Computed values

When La6C2SnSb (Fm-3m) is calculated with MACE-MPA-0 (machine-learned potential), the average volume per atom is 27.3 Å³/atom.
When hexagonal Mn2C (P63/mmc) (on the lattice of Mn2N) is calculated with HSE06, the electronic density of states near the Fermi level (within about 0.2 eV) is 0.380 states/eV per atom, the modulus of rigidity (Hill average) is 242.9 GPa, the VRH-averaged elastic modulus E is 595.2 GPa, the elastic stiffness constant C11 is 613.6 GPa, the elastic stiffness constant C12 is 194.1 GPa and the elastic stiffness constant C13 is 194.9 GPa.
We ran PBEsol on trigonal PbBeZn2Te4 (P3m1) and found that its electron effective mass is 0.67 mₑ.
We ran LDA (VWN) on cubic TiCo (Pm-3m) and found that its electronic density of states near the Fermi level (within about 0.2 eV) is 1.348 states/eV per atom, its average band velocity magnitude at EF is 3.291 10⁵ m/s and its max. atomic spin moment ms is 0.000 μB.
When RbCrS2O8 (P-3) (+2.4% shear strain between [0001] and [1-100]) is calculated with PBEsol (remark: doubtful), the electron effective mass is 6.01 mₑ.
We ran r2SCAN on trigonal AgInTe2 (P3m1) (+1.6% biaxial strain in the (0001) plane, other dimensions held) and found that its electronic density of states near the Fermi level (within about 0.2 eV) is 0.134 states/eV per atom.
When Zr5Co (Cmmm) is calculated with HSE12, the calculated bandgap energy is 0.00 eV.
When tetragonal SrTe3 (P-421m) (at 1 GPa) is calculated with HSE06, the average volume per atom is 32.2 Å³/atom.